B3LYP-D4/C-PCM with 12 explicit outer waters predicts that the [Co(OH)3(H2O)2]⁻ anion in water (trigonal bipyramidal, quartet) has a mean Co–O(hydroxo) distance of 1.981 Å, a mean cobalt–oxygen distance for inner-sphere water ligands of 2.349 Å, an average number of hydrogen bonds donated to outer-sphere water molecules of 6 and a ⟨n_HB⟩ accepted from outer-shell waters of 8. RPBE//rev-vdW-DF2 gives cyclo[C(CH2CH3)CCHCHCH]_ad + O_ad → cyclo[C(CHCH3)CCHCHCH]_ad + OH_ad on the (10-15) surface of Ru (remark: not checked against measurements) a ΔE_r (each adsorbed species calculated separately) of 0.11 eV. DFT (r2SCAN) gives selenium at a substitutional site adjacent to arsenic at a substitutional site (SeSi–AsSi) in Si (q = +1) (remark: such values missed their lab check; one k-point can split like atoms by about 0.3 eV; the frozen core may make Si's shifts 10 to 20% too large) an initial-state chemical shift of the Si 2p binding energy with respect to the defect-free host, averaged over 3 atoms located 2.9 Å from the center of the defect of 1.06 eV, an initial-state chemical shift of the Si 2p binding energy with respect to the defect-free host, averaged over 3 atoms located 3.3 Å from the center of the defect of 0.48 eV, an initial-state chemical shift of the Si 2p binding energy with respect to the defect-free host, averaged over 2 atoms located 3.9 Å from the center of the defect of 0.40 eV, an initial-state chemical shift of the Si 2p binding energy with respect to the defect-free host, averaged over 5 atoms located 4.1 Å from the center of the defect of 0.29 eV and an initial-state chemical shift of the Si 2p binding energy with respect to the defect-free host, averaged over 3 atoms located 4.6 Å from the center of the defect of 0.26 eV. transition-state theory on optB88-vdW//r2SCAN+rVV10 predicts that the reaction HfCp(NMe2)3 → C11H22HfN3* + H* (by C-H scission; HfCp(NMe2)3 = (cyclopentadienyl)tris(dimethylamido)hafnium) at a full inhibitor layer of ethanethiol (bound by EtSH → C2H5S* + ½ H2; 6.1 per nm²) on bare W(110) surface (A = 1.48 nm², P = 10 Pa) (remark: not checked against measurements; a product has no bond to the surface, and might desorb; an unconfirmed saddle; with estimated vibrations) has a decadic logarithm of the reverse reaction rate constant, k in s⁻¹, at 250 °C of -4.6. DFT (r2SCAN) gives N at a vacancy trap on the Ni sublattice of Ni3Si (Pm-3m, No. 221) (nearest neighbors of N: 5 Ni) a N Bader charge of -0.96 e and a N Bader volume of 7.9 Å^3. HSE06 ΔSCF predicts that an O atom (bonded to 3 Al at 1.75 to 1.85 Å; 1.1 Å into the amorphous Al2O3 from the interface) in a stack of a-Al2O3 on (-201)-oriented β-Ga2O3 (remark: atoms' shifts narrowly missed their lab check; one small model of the interface; the glass has partly ordered; includes this model's interface dipole) has an O 1s binding energy shift with respect to the average peak position within the β-Ga2O3 of 0.78 eV. HSE06-D3(BJ) on r2SCAN+rVV10 geometries predicts that a bilayer of MoSSe (S-Mo-Se from the bottom) on WSe2 in AbA AcA stacking (sites lettered from the bottom, anions in capitals, strained to a common lattice) (remark: not checked against measurements; sensitive to the layer spacing, which this method didn't relax) has a ΔE relative to AbA BaB stacking of 127.94 meV per unit cell. hybrid DFT (HSE06) gives Pt3Bi2S2 (I213, No. 199) (at the r2SCAN equilibrium geometry) an average Fermi velocity of 7.71 ×10⁵ m/s. rev-vdW-DF2 predicts that SiF3N(CH3)2(ads) on NiSi2(111) with Si termination (remark: this method missed its lab check on binding energies) has a harmonic Gibbs free energy of adsorption at 10 Pa and 200 °C of 0.79 eV, a harmonic Gibbs free energy of adsorption at 10 Pa and 300 °C of 1.05 eV and a harmonic Gibbs free energy of adsorption at 10 Pa and 400 °C of 1.30 eV. transition-state theory on HSE06-D3(BJ)//r2SCAN+rVV10 predicts that trimethylaluminium adsorbed on a full inhibitor layer of bis(dimethylamino)dimethylsilane (bound by SiMe2(NMe2)2 + H* → SiC4H12N* + C2H7N; 2.1 per nm²), less one molecule per cell, on amorphous SiO2 surface bearing 4.1 OH groups per nm² (A = 1.45 nm², P = 10 Pa) (remark: not checked against measurements; one patch of a glass that a learned potential made; the reference layer relaxed to a lower form; the slab has a lower form; with estimated vibrations) has a log10(equilibrium coverage) of the molecularly adsorbed species at 250 °C, as a fraction of sites and with reactions neglected of -2.6. HSE06-D3(BJ)//r2SCAN+rVV10 gives an inhibitor layer of ethanol (bound by EtOH + OH* → C2H5O* + H2O) on amorphous Ta2O5 surface bearing 4.7 OH groups per nm² (surface cell area 1.27 nm²) (remark: r2SCAN+rVV10 missed its lab check on layers' densities and losses; one patch of a glass that a learned potential made; the slab has a lower form) a saturation coverage, until sites run out or further molecules gain over 0.7 eV less than the first of 4.7 molecules per nm². hybrid DFT (HSE06) gives Ga-substitutional Sb in freestanding ML GaTe (remark: not checked against measurements) a q = 0 formation energy w.r.t. solid Sb and solid Ga of 1.98 eV.